Relaxed structures from a DFT study of Te on Sb's site at the Sb core of the 90° Shockley partial in AlSb (F-43m)

They can include metastable forms and reference structures, such as a clean host or a free molecule. Learned potentials proposed many of the starting structures, and made any amorphous part.

The defect in the dipole's cell (Al288Sb287Te, charge +1), relaxed in r2SCAN:
576
Lattice="21.3824 -21.4636 0.0156 23.9224 21.4636 -0.0279 0 0 17.4789" pbc="T T T"
Sb 22.248 -18.339 0.013
Al 24.748 -17.435 0.015
Sb 24.636 -14.758 0.01
Sb 17.075 -14.742 0.012
Al 19.607 -13.848 0.013
Sb 11.959 -11.168 0.023
Sb 19.565 -11.168 0.01
Al 22.094 -10.281 0.008
Sb 22.126 -7.601 0.009
Sb 29.621 -7.619 0.001
Al 32.132 -6.761 0.023
Al 9.373 -6.664 0.019
Al 17.097 -6.689 0.001
Al 24.65 -6.706 0.005
Sb 32.197 -4.078 0.023
Sb 9.278 -3.987 0.02
Sb 24.776 -4.023 0.004
Al 4.175 -3.119 0.015
Al 19.791 -3.127 0.001
Al 27.303 -3.132 -0.004
Sb 20.164 -0.465 -0.003
Al 1.231 0.453 0.026
Sb 23.022 3.125 -0.001
Sb 38.594 3.087 0.012
Sb 15.636 3.262 -0.007
Al 41.121 4.043 -0.009
Al 18.126 4.081 0.003
Al 25.547 4.053 0
Sb 18.201 6.736 0.008
Sb 25.678 6.721 0.002
Sb 33.324 6.679 0.037
Al 20.699 7.617 0.002
Al 28.206 7.612 0.008
Al 35.891 7.589 0.002
Sb 13.213 10.25 -0.014
Sb 20.725 10.283 0.007
Sb 28.265 10.288 0.003
Al 15.717 11.115 0.029
Al 23.226 11.189 -0.003
Al 30.798 11.183 0.017
Sb 23.188 13.864 -0.006
Sb 30.772 13.865 -0.001
Al 18.184 14.668 -0.008
Al 25.698 14.761 -0.009
Sb 25.583 17.436 -0.019
Al 20.549 18.312 -0.017
Sb 3.782 -0.453 0.094
Al 8.661 0.43 0.063
Al 33.426 3.999 0.1
Sb 15.693 13.775 0.075
Al 34.719 -3.287 0.216
Al 15.097 0.673 0.319
Sb 35.257 -0.677 0.737
Al 12.732 0.661 1.402
Sb 37.9 -0.668 1.937
Sb 13.324 -3.889 2.019
Al 13.265 -6.592 2.118
Sb 31.347 -0.489 2.14
Al 26.459 0.455 2.121
Sb 11.941 3.17 2.058
Al 7.069 4.075 2.14
Al 14.385 4.149 2.15
Al 9.476 7.629 2.12
Sb 18.489 -18.321 2.195
Al 21.005 -17.419 2.199
Sb 20.875 -14.746 2.195
Sb 28.366 -14.726 2.17
Al 15.767 -13.88 2.198
Al 23.39 -13.856 2.192
Sb 15.753 -11.179 2.19
Sb 23.345 -11.181 2.189
Sb 30.828 -11.181 2.168
Al 33.346 -10.364 2.183
Al 18.296 -10.276 2.197
Al 25.854 -10.281 2.19
Al 10.7 -10.224 2.214
Sb 33.337 -7.714 2.189
Sb 18.333 -7.588 2.203
Sb 25.88 -7.606 2.188
Sb 10.71 -7.514 2.2
Al 20.877 -6.704 2.195
Al 28.393 -6.729 2.182
Sb 5.494 -3.993 2.208
Sb 21.009 -4.022 2.2
Sb 28.491 -4.047 2.182
Al 38.264 -3.312 2.193
Al 30.999 -3.181 2.196
Al 15.97 -3.065 2.161
Al 23.551 -3.118 2.186
Al 8.021 -3.039 2.244
Sb 23.903 -0.448 2.168
Al 19.043 0.444 2.218
Al 42.796 0.476 2.154
Sb 4.608 3.115 2.182
Sb 19.296 3.118 2.19
Sb 26.82 3.124 2.167
Al 37.208 3.91 2.193
Al 21.801 4.03 2.191
Sb 37.14 6.624 2.183
Sb 21.922 6.703 2.188
Sb 29.51 6.705 2.178
Sb 14.451 6.791 2.186
Al 16.962 7.605 2.194
Al 24.43 7.621 2.191
Al 32.07 7.58 2.246
Sb 16.973 10.261 2.21
Sb 24.48 10.296 2.186
Sb 32.093 10.282 2.203
Al 19.468 11.158 2.192
Al 27 11.197 2.188
Sb 19.43 13.826 2.192
Sb 26.98 13.877 2.18
Al 21.92 14.74 2.181
Al 29.504 14.789 2.186
Sb 21.802 17.413 2.169
Al 24.29 18.329 2.165
Sb 23.931 21 2.172
Al 35.832 -6.867 2.302
Sb 16.55 -0.447 2.256
Al 5.105 0.46 2.252
Sb 34.547 3.032 2.345
Al 29.361 4.036 2.263
Sb 35.798 -4.213 2.429
Sb 7.706 -0.367 2.413
Al 33.805 0.447 2.659
Sb 12.773 -0.404 3.934
Al 38.91 0.457 4.239
Sb 14.508 -7.515 4.34
Al 12.167 -3 4.264
Sb 27.585 -0.46 4.338
Sb 41.492 -0.462 4.276
Al 30.084 0.456 4.27
Sb 15.553 3.112 4.314
Al 41.112 4.034 4.344
Al 10.739 4.116 4.267
Sb 10.721 6.773 4.294
Al 20.549 18.333 4.347
Sb 22.256 -18.334 4.382
Al 24.758 -17.433 4.384
Sb 17.071 -14.753 4.377
Sb 24.631 -14.763 4.377
Al 19.604 -13.858 4.378
Al 27.131 -13.868 4.371
Sb 11.964 -11.177 4.39
Sb 19.568 -11.179 4.375
Sb 27.077 -11.201 4.371
Al 22.095 -10.289 4.374
Al 29.581 -10.331 4.357
Al 14.493 -10.223 4.366
Sb 29.574 -7.675 4.367
Sb 22.13 -7.611 4.372
Al 32.092 -6.894 4.371
Al 17.073 -6.655 4.385
Al 24.649 -6.708 4.371
Al 9.455 -6.537 4.391
Sb 32.089 -4.253 4.36
Sb 39.485 -4.105 4.407
Sb 17.169 -3.967 4.394
Sb 24.774 -4.031 4.367
Sb 9.484 -3.808 4.394
Al 4.147 -3.131 4.381
Al 19.759 -3.106 4.382
Al 27.293 -3.136 4.365
Sb 3.778 -0.461 4.375
Al 15.273 0.425 4.413
Al 1.254 0.462 4.356
Al 22.706 0.456 4.393
Sb 23.043 3.124 4.368
Sb 30.676 3.087 4.399
Sb 38.565 3.116 4.365
Sb 8.244 3.256 4.358
Al 18.053 4.007 4.366
Al 25.574 4.042 4.37
Sb 18.167 6.681 4.377
Sb 25.701 6.72 4.365
Sb 33.329 6.651 4.45
Al 13.214 7.64 4.367
Al 20.67 7.583 4.372
Al 28.233 7.619 4.375
Al 35.882 7.577 4.378
Sb 13.207 10.289 4.374
Sb 20.71 10.255 4.371
Sb 28.293 10.307 4.364
Al 15.726 11.104 4.403
Al 23.211 11.173 4.372
Al 30.828 11.232 4.38
Sb 15.712 13.754 4.447
Sb 23.177 13.847 4.366
Sb 30.84 13.934 4.364
Al 18.185 14.688 4.387
Al 25.685 14.748 4.362
Sb 25.563 17.422 4.351
Sb 20.152 -0.445 4.454
Al 33.3 3.951 4.523
Al 34.513 -3.31 4.604
Al 8.825 0.666 4.697
Sb 34.012 -0.685 5.143
Al 11.185 0.653 5.781
Sb 31.353 -0.672 6.313
Sb 11.914 3.166 6.435
Sb 30.831 -11.184 6.542
Sb 15.773 -11.148 6.546
Al 13.261 -6.593 6.546
Sb 13.314 -3.887 6.539
Al 30.954 -3.305 6.537
Sb 37.902 -0.511 6.473
Al 26.45 0.48 6.545
Al 42.779 0.462 6.466
Al 14.406 4.037 6.511
Al 21.792 4.015 6.549
Sb 14.436 6.705 6.533
Al 9.483 7.619 6.495
Sb 26.969 13.856 6.544
Al 21.921 14.745 6.548
Al 29.491 14.762 6.544
Sb 21.804 17.424 6.535
Al 24.296 18.338 6.536
Sb 23.955 21.014 6.51
Sb 18.464 -18.333 6.56
Al 20.987 -17.433 6.565
Sb 20.863 -14.757 6.566
Sb 28.364 -14.72 6.572
Al 23.381 -13.868 6.564
Al 15.805 -13.834 6.562
Sb 23.333 -11.192 6.562
Al 18.314 -10.266 6.558
Al 25.843 -10.296 6.553
Al 33.338 -10.332 6.574
Al 10.699 -10.228 6.574
Sb 33.33 -7.679 6.583
Sb 18.35 -7.587 6.553
Sb 25.861 -7.626 6.558
Sb 10.709 -7.519 6.571
Al 35.838 -6.854 6.64
Al 28.373 -6.766 6.555
Al 20.89 -6.704 6.556
Sb 28.442 -4.099 6.556
Sb 5.468 -4.027 6.556
Sb 21.023 -4.029 6.551
Al 38.222 -3.195 6.567
Al 7.982 -3.063 6.559
Al 23.564 -3.121 6.554
Al 15.927 -3.034 6.602
Sb 23.933 -0.456 6.565
Al 4.892 0.449 6.603
Al 18.829 0.452 6.622
Sb 4.602 3.125 6.559
Sb 19.272 3.109 6.555
Sb 26.819 3.142 6.557
Al 29.373 4.041 6.558
Al 37.283 4.026 6.583
Al 7.072 4.083 6.57
Sb 21.919 6.693 6.554
Sb 29.495 6.718 6.562
Sb 37.197 6.708 6.559
Al 16.94 7.576 6.563
Al 24.432 7.604 6.552
Al 32.044 7.608 6.603
Sb 16.965 10.239 6.585
Sb 24.478 10.28 6.552
Sb 32.087 10.301 6.57
Al 19.465 11.133 6.558
Al 26.999 11.177 6.551
Sb 19.44 13.798 6.557
Sb 35.807 -4.199 6.718
Sb 7.379 -0.444 6.654
Sb 34.743 3.091 6.706
Sb 16.22 -0.363 6.771
Al 35.477 0.504 7.022
Sb 11.152 -0.431 8.295
Al 11.796 -3.027 8.625
Al 39.154 0.448 8.605
Al 30.352 0.458 8.614
Al 10.751 4.1 8.632
Sb 24.636 -14.759 8.749
Al 27.124 -13.821 8.743
Sb 19.565 -11.168 8.75
Sb 27.091 -11.157 8.741
Al 14.502 -10.255 8.736
Al 22.093 -10.28 8.747
Al 29.603 -10.289 8.726
Sb 14.541 -7.564 8.708
Sb 22.126 -7.601 8.748
Sb 29.621 -7.619 8.74
Al 17.097 -6.688 8.741
Al 24.65 -6.705 8.744
Sb 39.476 -4.132 8.724
Sb 17.226 -4.013 8.736
Sb 24.78 -4.023 8.743
Al 19.791 -3.126 8.741
Al 27.304 -3.119 8.735
Sb 20.165 -0.465 8.737
Sb 27.764 -0.456 8.661
Sb 41.656 -0.469 8.686
Al 22.688 0.46 8.723
Sb 8.307 3.119 8.723
Sb 23.028 3.125 8.738
Sb 30.699 3.115 8.711
Sb 15.638 3.262 8.732
Al 25.559 4.042 8.738
Al 41.116 4.043 8.731
Al 18.128 4.081 8.743
Sb 18.202 6.736 8.748
Sb 25.687 6.715 8.742
Sb 10.714 6.754 8.678
Al 13.219 7.6 8.716
Al 20.701 7.616 8.741
Al 28.22 7.607 8.748
Al 35.876 7.59 8.742
Sb 13.212 10.253 8.726
Sb 20.727 10.282 8.746
Sb 28.267 10.285 8.743
Al 23.228 11.188 8.737
Sb 23.189 13.863 8.734
Sb 30.772 13.867 8.738
Al 18.183 14.669 8.732
Al 25.7 14.759 8.731
Sb 25.584 17.435 8.721
Al 20.547 18.313 8.722
Sb 22.246 -18.339 8.752
Al 24.748 -17.436 8.755
Sb 17.074 -14.742 8.751
Al 19.605 -13.848 8.753
Sb 11.961 -11.167 8.763
Al 32.131 -6.758 8.762
Al 9.373 -6.663 8.758
Sb 32.193 -4.078 8.761
Sb 9.278 -3.986 8.759
Al 4.175 -3.119 8.754
Sb 3.781 -0.453 8.833
Al 8.662 0.431 8.803
Al 1.231 0.453 8.765
Sb 38.588 3.09 8.753
Al 33.303 3.957 8.831
Sb 33.33 6.659 8.776
Al 15.716 11.116 8.769
Al 30.798 11.184 8.756
Sb 15.691 13.777 8.814
Al 34.713 -3.282 8.954
Al 15.097 0.674 9.058
Sb 35.25 -0.671 9.472
Al 12.732 0.662 10.142
Sb 37.894 -0.666 10.672
Sb 13.324 -3.888 10.759
Al 26.464 0.464 10.841
Sb 11.941 3.171 10.797
Sb 18.487 -18.321 10.934
Al 21.003 -17.419 10.938
Sb 20.875 -14.747 10.934
Sb 28.366 -14.726 10.91
Al 15.762 -13.881 10.936
Al 23.39 -13.857 10.932
Sb 15.753 -11.18 10.929
Sb 23.345 -11.181 10.928
Sb 30.828 -11.181 10.907
Al 33.346 -10.362 10.923
Al 18.295 -10.277 10.936
Al 25.854 -10.281 10.929
Sb 33.335 -7.711 10.929
Sb 18.333 -7.588 10.942
Sb 25.88 -7.607 10.927
Sb 10.71 -7.513 10.94
Al 20.877 -6.703 10.934
Al 28.392 -6.729 10.921
Al 13.265 -6.592 10.857
Sb 5.494 -3.994 10.947
Sb 21.01 -4.022 10.939
Sb 28.492 -4.048 10.918
Al 38.26 -3.309 10.931
Al 31.001 -3.181 10.94
Al 15.97 -3.065 10.9
Al 23.552 -3.116 10.923
Sb 31.347 -0.502 10.867
Sb 23.908 -0.447 10.905
Al 42.795 0.476 10.892
Sb 4.608 3.115 10.921
Sb 19.298 3.118 10.929
Sb 26.836 3.128 10.91
Al 37.189 3.904 10.933
Al 21.805 4.029 10.928
Al 29.407 4.008 10.916
Al 7.069 4.076 10.88
Al 14.385 4.149 10.889
Sb 37.138 6.621 10.918
Sb 21.926 6.702 10.927
Sb 29.508 6.693 10.924
Sb 14.451 6.792 10.924
Al 9.476 7.629 10.86
Al 16.962 7.606 10.932
Al 24.435 7.618 10.925
Sb 16.973 10.262 10.949
Sb 24.482 10.294 10.926
Sb 32.094 10.28 10.94
Al 19.468 11.158 10.93
Al 27.003 11.193 10.927
Sb 19.429 13.826 10.93
Sb 26.981 13.874 10.921
Al 21.92 14.74 10.919
Al 29.505 14.789 10.925
Sb 21.801 17.413 10.907
Al 24.29 18.328 10.904
Sb 23.93 21 10.911
Al 10.698 -10.223 10.95
Al 35.83 -6.864 11.041
Al 8.021 -3.039 10.983
Sb 16.55 -0.446 10.995
Al 19.043 0.444 10.957
Al 5.106 0.459 10.992
Al 32.061 7.576 10.965
Sb 34.538 3.038 11.062
Sb 35.795 -4.21 11.166
Sb 7.706 -0.367 11.152
Al 33.795 0.457 11.394
Sb 12.773 -0.404 12.674
Al 12.167 -3 13.004
Sb 41.491 -0.462 13.015
Al 30.083 0.459 12.982
Al 38.909 0.456 12.973
Al 10.739 4.116 13.006
Sb 10.721 6.773 13.033
Sb 22.257 -18.334 13.121
Al 24.759 -17.433 13.123
Sb 17.071 -14.754 13.115
Sb 24.631 -14.763 13.117
Al 19.604 -13.858 13.117
Al 27.131 -13.868 13.11
Sb 11.963 -11.178 13.127
Sb 19.567 -11.179 13.114
Sb 27.077 -11.2 13.11
Al 22.095 -10.289 13.113
Al 29.581 -10.331 13.097
Al 14.493 -10.223 13.104
Sb 29.574 -7.675 13.106
Sb 22.13 -7.611 13.111
Sb 14.508 -7.515 13.079
Al 32.092 -6.894 13.115
Al 17.073 -6.655 13.124
Al 24.649 -6.708 13.109
Al 9.454 -6.538 13.13
Sb 32.088 -4.253 13.105
Sb 39.485 -4.105 13.144
Sb 17.169 -3.967 13.133
Sb 24.774 -4.031 13.104
Sb 9.484 -3.808 13.133
Al 4.147 -3.131 13.12
Al 19.759 -3.106 13.12
Al 27.294 -3.137 13.098
Sb 3.778 -0.461 13.115
Sb 27.585 -0.461 13.063
Al 1.254 0.462 13.094
Al 22.706 0.456 13.126
Sb 15.553 3.112 13.053
Sb 23.043 3.124 13.11
Sb 30.677 3.087 13.128
Sb 38.563 3.115 13.099
Sb 8.244 3.256 13.097
Al 18.053 4.007 13.104
Al 25.574 4.041 13.09
Al 41.111 4.033 13.084
Sb 18.168 6.681 13.115
Sb 25.701 6.719 13.106
Al 13.214 7.64 13.105
Al 20.671 7.583 13.108
Al 28.235 7.615 13.101
Al 35.882 7.577 13.11
Sb 13.207 10.289 13.113
Sb 20.71 10.255 13.11
Sb 28.294 10.304 13.109
Al 15.726 11.104 13.142
Al 23.211 11.172 13.109
Al 30.828 11.23 13.113
Sb 23.177 13.847 13.104
Sb 30.84 13.934 13.104
Al 18.185 14.688 13.125
Al 25.685 14.748 13.101
Sb 25.563 17.422 13.09
Al 20.548 18.333 13.085
Sb 20.152 -0.445 13.192
Al 15.273 0.425 13.152
Al 33.299 3.951 13.24
Sb 33.328 6.65 13.175
Sb 15.712 13.754 13.186
Al 34.513 -3.312 13.345
Al 8.825 0.665 13.436
Sb 34.021 -0.683 13.88
Al 11.184 0.653 14.52
Sb 31.351 -0.666 15.031
Sb 37.908 -0.513 15.211
Al 42.779 0.461 15.204
Sb 11.913 3.166 15.174
Al 29.329 4.057 15.218
Al 9.483 7.618 15.235
Sb 23.956 21.015 15.249
Sb 18.466 -18.333 15.298
Al 20.989 -17.432 15.305
Sb 20.864 -14.757 15.305
Sb 28.364 -14.72 15.311
Al 23.382 -13.868 15.304
Al 15.807 -13.835 15.3
Sb 23.334 -11.192 15.302
Sb 30.831 -11.185 15.281
Sb 15.772 -11.149 15.285
Al 18.314 -10.267 15.298
Al 25.843 -10.296 15.293
Al 33.339 -10.334 15.314
Al 10.7 -10.229 15.31
Sb 33.332 -7.681 15.324
Sb 18.349 -7.588 15.292
Sb 25.861 -7.625 15.297
Sb 10.709 -7.52 15.31
Al 28.373 -6.767 15.294
Al 20.89 -6.705 15.295
Al 13.261 -6.594 15.285
Sb 28.441 -4.097 15.292
Sb 5.468 -4.028 15.296
Sb 21.022 -4.029 15.29
Sb 13.314 -3.887 15.278
Al 30.954 -3.307 15.283
Al 38.224 -3.198 15.306
Al 7.982 -3.063 15.298
Al 23.562 -3.124 15.291
Al 15.927 -3.034 15.341
Sb 23.926 -0.458 15.302
Al 4.892 0.449 15.343
Al 26.444 0.47 15.265
Sb 4.602 3.126 15.298
Sb 19.27 3.109 15.294
Sb 26.801 3.136 15.301
Al 14.406 4.036 15.25
Al 21.789 4.016 15.286
Al 37.294 4.025 15.322
Al 7.072 4.083 15.309
Sb 14.435 6.705 15.271
Sb 21.916 6.694 15.293
Sb 29.498 6.721 15.312
Sb 37.197 6.707 15.293
Al 16.939 7.576 15.301
Al 24.428 7.606 15.286
Al 32.051 7.609 15.323
Sb 16.965 10.239 15.324
Sb 24.476 10.282 15.291
Sb 32.086 10.302 15.308
Al 19.465 11.133 15.296
Al 26.997 11.18 15.289
Sb 19.44 13.798 15.295
Sb 26.968 13.857 15.284
Al 21.921 14.746 15.287
Al 29.491 14.762 15.282
Sb 21.805 17.424 15.273
Al 24.296 18.338 15.274
Al 35.839 -6.856 15.38
Sb 7.379 -0.444 15.394
Al 18.829 0.451 15.361
Sb 34.745 3.078 15.426
Sb 35.809 -4.202 15.458
Sb 16.22 -0.363 15.51
Al 35.481 0.49 15.768
Sb 11.151 -0.431 17.034
Al 30.336 0.366 17.345
Al 39.158 0.444 17.346
Sb 14.54 -7.566 17.447
Al 11.796 -3.028 17.365
Sb 27.737 -0.454 17.4
Sb 41.66 -0.47 17.425
Al 10.751 4.1 17.371
Sb 10.714 6.754 17.417
Al 27.125 -13.821 17.482
Sb 27.091 -11.156 17.481
Al 14.503 -10.257 17.476
Al 29.603 -10.289 17.466
Sb 39.478 -4.133 17.464
Sb 17.225 -4.013 17.475
Al 22.687 0.459 17.463
Sb 8.307 3.119 17.463
Te 30.692 3.106 17.453
Al 13.219 7.598 17.455
